Calculated properties

PBEsol predicts that orthorhombic LiBi$_{3}$O$_{4}$At$_{2}$ [Amm2, #38] has an aggregate shear-wave velocity V$_{S}$ of 1.673 km s⁻¹ and a Debye temperature (elastic) of 200.2 K.
MGGAC gives a sheet of MnCoO4 [C2/m] (3 layers) an E$_{vac}$ − E$_{CBM}$ of 8.03 eV.
HISS predicts that the (11$\bar{2}$0) surface plane of rhombohedral KScSe$_{2}$ [R$\bar{3}$m, #166] (3.9 Å thick film) has an E$_{vac}$ − E$_{CBM}$ of 2.26 eV.
r2SCAN predicts that a 2D slab of monoclinic HfTa$_{2}$Se$_{6}$ [C2/m, #12] (1L nanosheet) has a calculated bandgap of 0.00 eV.
r2SCAN gives the (10$\bar{1}$0) surface plane of trigonal LaScNi$_{2}$Sn$_{2}$ [P$\bar{3}$m1, #164] (7.6 Å thick film) a workfunction of 4.59 eV.
SevenNet-0 (machine-learned potential) predicts that tetragonal Ti$_{3}$MoRh$_{2}$ [P4/mmm, #123] has a cell volume per atom of 15.4 Å^3/atom.
HSE06 predicts that substitutional Bi on the Ca site in monoclinic CaV$_{2}$O$_{5}$ [P2$_{1}$/m, #11] (1 out of 4) has a calculated widest DOS gap near the Fermi level E$_{F}$ of 2.300 eV and a calculated gap between the highest occupied and lowest unoccupied levels of 0.000 eV.
HSE06 predicts that triclinic In$_{2}$Ta$_{2}$CO$_{7}$ [P$\bar{1}$, #2] (two dopants in close proximity) has a calculated widest DOS gap near the Fermi level E$_{F}$ of 2.943 eV, a calculated gap between the highest occupied and lowest unoccupied levels of 2.943 eV and a pair association energy (negative favors association) of -5.425 eV.
HSE06 gives the (001) surface of Sr4CaO5 [I4/m] (7.6 Å film) an E$_{vac}$ − E$_{CBM}$ of 0.91 eV.
r2SCAN predicts that substitutional Co on the Fe site in tetragonal FePt$_{2}$Ni [P4/mmm, #123] (x_Co = 12.5%) has a mean density of states in a window of roughly ±0.4 eV centred on E$_{F}$ of 0.636 states/eV per atom, a spin polarization near the Fermi level of -54.37 %, a total magnetic moment per cell of 38.8 μB and a maximum atom-resolved spin moment of 3.407 μB.
r2SCAN+rVV10 gives the (110) surface plane of tetragonal ordered SnS$_{0.2}$Se$_{0.8}$ [I4/mmm, #139] (11.8 Å thick film) an ionization potential of 4.27 eV.
HSE12s gives a neutral O interstitial in monoclinic LaZn$_{5}$Ga$_{7}$ [C2, #5] (cell size N$_{atoms}$ = 26) a mean density of states in a window of roughly ±0.4 eV centred on E$_{F}$ of 0.310 states/eV per atom.
r2SCAN predicts that substitutional Bi on the Ti site in rhombohedral Ag$_{3}$TiF$_{7}$ [R3m, #160] (1 out of 4) has an energy of substitution of 7.09 eV.
PET-OMAD-S (machine-learned potential) gives rhombohedral PdRhSe$_{3}$ [R$\bar{3}$, #148] a cell volume per atom of 19.1 Å^3/atom.
optPBE-vdW predicts that MnFeAl2 [Fm-3m] has a mean density of states in a window of roughly ±0.2 eV centred on E$_{F}$ of 1.190 states/eV per atom, an average Fermi velocity of 2.061 10⁵ m/s, a spin polarization near the Fermi level of -82.67 % and a maximum atom-resolved spin moment of 2.212 μB.
PET-MAD-S 1.6 (machine-learned potential) gives monoclinic CsRb$_{2}$LaF$_{6}$ [C2/m, #12] a G$_{Hill}$ of 8.13 GPa, a Young's modulus (Voigt–Reuss–Hill average) of 22.08 GPa, a Poisson's ratio (Voigt–Reuss–Hill average) of 0.358, a longitudinal sound velocity v$_{l}$ (polycrystalline) of 3.099 km s⁻¹, an aggregate shear-wave velocity V$_{S}$ of 1.457 km s⁻¹ and a Debye temperature (elastic) of 168.9 K.